| crystal | symmetry | theory | resistivity × MFP, worst axis [×10⁻¹⁶ Ω m²] |
|---|---|---|---|
| V4Ni5Rh4 | I4/m | r2SCAN | 20.1 |
| Sc3Zn7Ga2 | R-3m | r2SCAN | 16.3 |
| Ti6Ir5Zn | C2/m | r2SCAN | 38.8 |
| ScRh6Ir | P4/mmm | r2SCAN | 7.99 |
| ScNi5B2 | Immm | r2SCAN | 16.0 |
| CaLa2Ru6P6 | Immm | r2SCAN | 34.3 |
| Ce3ON2 | Immm | r2SCAN | 25.7 |
| LaRh3Sn2 | P6mm | r2SCAN | 29.8 |